Computed values

Q: What does HSE06 give for FrK2Ag2AuBi2 (C2/m)?
A: The elastic Debye temperature is 120.3 K.